Simulation summary

BaHg₂CTe (P3m1, No. 156)
functional: MS2
remark: doubtful: it includes the strain energy of another functional's geometry
formation energy: 0.19 eV per atom